DFT results

Crystal  Symmetry  Case  Method  Remark  Result  experiment
Zn8PdV3  No. 123  -  PBE  not the ground state; doubtful  atomic volume 14.3 Å³/atom  -
NaCl-type CsBr  -  -  MACE-MPA-0+D3(BJ) (machine-learned potential)  -  E_form -2.05 eV atom⁻¹  CsBr (CsCl type, Pm-3m): formation enthalpy -406 kJ/mol
PtZrS4  No. 10  +2.25% shear strain between [010] and [001]  MACE-MPA-0+D3(BJ) (machine-learned potential)  -  elastic strain energy 0.735 meV/atom; τ_shear 0.515 GPa  -
SiO2  No. 180  +3% shear strain between [11-20] and [1-100]  Tersoff (force field)  -  elastic strain energy 1.460 meV/atom; τ_shear 1.092 GPa  -
GeSi5C6  P3m1  -  GFN1-xTB (tight binding)  -  single-crystal elastic constant C33 432.0 GPa; single-crystal elastic constant C44 112.3 GPa  -
Co2PdFe  No. 139  -2.4% biaxial strain in the (001) plane  r2SCAN  -  unit-cell parameter a 3.574 Å; c 7.556 Å; mass per unit volume 9.642 g/cm³; average nearest-neighbor distance 2.527 Å; shortest Fe–neighbor distance in the first coordination shell 2.527 Å; longest Fe–neighbour distance in the first coordination sphere 2.600 Å  -
Mn2YKO6  No. 187  -  SevenNet-l3i5 (machine-learned potential)  without LO-TO splitting  maximum zone-center phonon frequency (no LO-TO splitting) 665 1/cm  -
Ag6MgCl8  No. 225  -  PBEsol+D3  -  electron effective mass 0.28 m₀  -
ZrHfGe2O8  No. 82  -1% biaxial strain in the (001) plane  PBEsol  -  electron effective mass 0.77 m₀  -
cubic ZrBaO3  -  -1.5% biaxial strain in the (001) plane  GW (G0W0 from PBEsol)  -  calculated Eg^dir 4.925 eV  unstrained ZrBaO3 (cubic perovskite, Pm-3m): smallest direct gap 5.3 eV (Gamma-Gamma)
theta-Al2O3  -  +3.38% shear strain between [001] and [010]  PBE  -  calculated band gap 4.46 eV  unstrained Al2O3 (θ, C2/m): band gap 7.4 eV
SnSiGe2  No. 6  -  PBE  doubtful: so small a gap may close between the k-points  calculated band gap 0.02 eV  -
NiIr2  No. 164  -  LDA  -  electronic density of states near the Fermi level (within about 0.2 eV) 1.276 states/eV per atom; mean magnitude of the group velocity on the Fermi surface 3.991 10⁵ m/s  -
Zr3C2  No. 160  -  LDA  -  calculated band gap 0.00 eV  -
SnSi7  No. 115  on the lattice of GeSi7  PBE  -  single-crystal elastic constant C33 153.6 GPa; single-crystal elastic constant C44 64.25 GPa; Voigt-Reuss-Hill Poisson ratio ν_VRH 0.275; longitudinal wave velocity of the polycrystalline aggregate 7.452 km s⁻¹; aggregate shear-wave velocity VS 4.154 km s⁻¹; elastic Debye temperature θD 500.8 K  -
ScGaAl2N4  P-42m  -  revPBE  -  atomic volume 12.0 Å³/atom  -
CuAu-type GaInAs2  -  +1.5% biaxial strain in the (001) plane, other dimensions held  PET-MAD-S 1.6 (machine-learned potential)  -  lowest q = 0 optical phonon frequency ν_opt (minus sign if imaginary) 69.25 1/cm  -
Ge3Si3N8  P-6  +0.5% biaxial strain in the (0001) plane  optB88-vdW  -  atomic volume 11.7 Å³/atom  -
Pb2STe  No. 166  -  LDA  -  calculated Eg^dir 0.286 eV  -
SiGeO4  No. 65  -  PBE  -  unit-cell parameter a 6.126 Å; cell parameter along the b axis 6.202 Å; c 2.801 Å; mass per unit volume 5.141 g/cm³; average nearest-neighbor distance 1.823 Å  -
HfTi3CN3  No. 38  +1.5% biaxial strain in the (100) plane  PBE  -  longest N–neighbour distance in the first coordination sphere 2.273 Å; εzz (z normal to the (100) plane) -0.863 %  -
Cr2ZnO4  No. 141  +0.75% biaxial strain in the (001) plane  PBEsol  -  εzz (z normal to the (001) plane) -0.971 %  -
Mg2GeSiO6  No. 146  -  PBEsol  -  atomic volume 9.3 Å³/atom  -
RuWO5  Amm2  +1.5% biaxial strain in the (100) plane  r2SCAN  -  density of states at the Fermi energy 0.216 states/eV per atom  -